At the r2SCAN meta-GGA level, a neutral missing O atom in BaVAsO$_6$ (P312, no. 149) (supercell size: 27 atoms) (remark: doubtful) shows a calculated energy gap between occupied and unoccupied states of 0.338 eV.
According to DFT-LDA, a neutral missing N atom (site 1 of 2) in ScTi$_5$N$_6$ (C2/m, no. 12) (36-site supercell, all Δμ = 0 relative to the elemental phases) (remark: doubtful: it includes the strain energy of another functional's geometry) has a ΔE$_f$ of 3.54 eV.